| Crystal | System | Theory | Remark | Root-mean-square matrix element for electron scattering by dopants, multiplied by the cell volume, at wavevector transfer 0.66 Å⁻¹ and 0.01 eV from the band edge [eV Å³] |
|---|---|---|---|---|
| Te-doped BAs (F-43m, 5.7×10²⁰ cm⁻³, 1.56% of As sites substituted) | periodic array of neutral dopants, at the undoped r2SCAN lattice, no spin-orbit coupling | HSE06 on r2SCAN geometries | not checked against measurements | 40 |